crystal	space group	case	theory	remark	result
c-silicon	-	H at an interstitial site (H_i), charge 0, spin 1/2, about D3d symmetry, nucleus: Si with 4 Si at 2.35 to 2.36 Å, 5.69 Å from the atom with the most spin, mean of 6 alike	HSE	this charge is never the stable one; probably depends on the cell's size	Voronoi spin population of the atom 0.012 electrons; s-orbital spin population in the atom's PAW sphere 0.003 electrons; PAW-sphere p spin population of the atom 0.003 electrons
alpha-quartz SiO2	P3221	interstitial Au, charge +2, spin 1/2, about C2 symmetry, nucleus: Au with 2 O at 2.04 Å, part of the defect and with the most spin	HSE	-	Voronoi spin population of the atom 0.605 electrons; s-orbital spin population in the atom's PAW sphere 0.073 electrons; PAW-sphere p spin population of the atom -0.004 electrons; atomic d spin population ρ_d (PAW sphere) 0.520 electrons
Si2N2O	Cmc21	N on O's site next to interstitial H, charge -1, spin 1/2, about Cs symmetry, nucleus: Si with 1 O at 1.63 Å and 3 N at 1.71 to 1.73 Å, 3.02 Å from the atom with the most spin, mean of 2 alike	HSE	this charge is never the stable one	Voronoi spin population of the atom 0.015 electrons; s-orbital spin population in the atom's PAW sphere 0.005 electrons; PAW-sphere p spin population of the atom 0.006 electrons; atomic d spin population ρ_d (PAW sphere) 0.001 electrons
4H-silicon carbide	-	complex formed by P on the Si site and F on the C site (P_Si–F_C), 4H polytype, charge +1, spin 1/2, on the hexagonal site of Si and the quasi-cubic site of C, about C1 symmetry, nucleus: Si with 4 C at 1.88 to 1.90 Å, 2.96 Å from the atom with the most spin	DD-PBE0 on HSE06 geometries	-	Voronoi spin population of the atom 0.026 electrons
monoclinic HfO2	P21/c	Cr on Hf's site, charge +2, spin 1, about C1 symmetry, nucleus: Hf with 7 O at 2.03 to 2.24 Å, 3.08 Å from the atom with the most spin	HSE	a lower, rearranged state exists	Voronoi spin population of the atom 0.005 electrons; s-orbital spin population in the atom's PAW sphere 0.001 electrons; PAW-sphere p spin population of the atom 0.001 electrons; atomic d spin population ρ_d (PAW sphere) 0.003 electrons
tetragonal hafnium silicate	I4_1/amd, No. 141	B on the Si site (B_Si), charge 0, spin 1/2, about Cs symmetry, nucleus: Hf with 8 O at 2.12 to 2.31 Å, 4.42 Å from the atom with the most spin	HSE	-	Voronoi spin population of the atom -0.001 electrons; atomic d spin population ρ_d (PAW sphere) -0.001 electrons
alpha-aluminum oxide	R-3c, No. 167	Hf on the Al site (Hf_Al), charge 0, spin 1/2, about C3 symmetry, nucleus: Hf with 6 O at 2.02 to 2.17 Å, part of the defect and with the most spin	PBEsol on HSE06 geometries	-	Voronoi spin population of the atom 0.511 electrons
B4 zinc oxide	-	complex formed by F on the O site and Cu on the Zn site (F_O–Cu_Zn), charge +1, spin 1/2, about Cs symmetry, nucleus: Cu with 3 O at 1.87 to 1.90 Å, part of the defect and with the most spin	DD-PBE0 on HSE06 geometries	-	Voronoi spin population of the atom 0.745 electrons
zinc-blende gallium phosphide	-	complex formed by a vacant P site and a vacant Ga site (Vac_P–Vac_Ga), charge -3, spin 1/2, about Cs symmetry, nucleus: P with 4 Ga at 2.34 to 2.42 Å, 5.77 Å from the atom with the most spin, mean of 2 alike	r2SCAN on HSE06 geometries	-	Voronoi spin population of the atom 0.037 electrons
beta-silicon nitride	-	As on the N site (As_N), charge -1, spin 1/2, on the N site with 3 Si at a mean 1.74 Å, about C1 symmetry, nucleus: Si with 3 N at 1.75 to 1.77 Å, 1 As at 2.25 Å and 1 Si at 2.44 Å, with the most spin	DD-PBE0 on HSE06 geometries	this charge is never the stable one	Voronoi spin population of the atom 0.331 electrons
rutile titanium dioxide	P4_2/mnm, No. 136	Cu on the Ti site (Cu_Ti), charge 0, spin 3/2, about C1 symmetry, nucleus: Cu with 6 O at 1.96 to 1.99 Å, part of the defect and with the most spin	HSE	a lower, rearranged state exists	Voronoi spin population of the atom 1.098 electrons; s-orbital spin population in the atom's PAW sphere -0.008 electrons; PAW-sphere p spin population of the atom -0.014 electrons; atomic d spin population ρ_d (PAW sphere) 1.125 electrons
C	Fd-3m	interstitial C next to interstitial C, charge -1, spin 1/2, about C1 symmetry, nucleus: C with 4 C at 1.49 to 1.58 Å, 4.11 Å from the atom with the most spin	r2SCAN on HSE06 geometries	-	Voronoi spin population of the atom 0.040 electrons
zinc-blende Si0.5Ge0.5	-	complex formed by H at an interstitial site and a vacant Si site (H_i–Vac_Si), an ordered alloy, charge 0, spin 1/2, about Cs symmetry, nucleus: Ge with 3 Si at 2.39 to 2.40 Å, with the most spin	HSE	-	Voronoi spin population of the atom 0.432 electrons; s-orbital spin population in the atom's PAW sphere 0.047 electrons; PAW-sphere p spin population of the atom 0.211 electrons; atomic d spin population ρ_d (PAW sphere) -0.001 electrons
monoclinic ZrO2	P21/c	vacancy of O next to a vacancy of O, charge -1, spin 1/2, on the O site with 4 Zr at a mean 2.21 Å and the O site with 4 Zr at a mean 2.21 Å, about Ci symmetry, nucleus: Zr with 6 O at 2.05 to 2.29 Å, 3.36 Å from the atom with the most spin, mean of 2 alike	DD-PBE0 on HSE06 geometries	-	Voronoi spin population of the atom 0.058 electrons
zinc-blende GaAs	F-43m	Ga on As's site, charge -1, spin 1/2, about C3v symmetry, nucleus: Ga with 4 As at 2.46 Å, 6.23 Å from the atom with the most spin, mean of 3 alike	PBEsol on HSE06 geometries	-	Voronoi spin population of the atom 0.018 electrons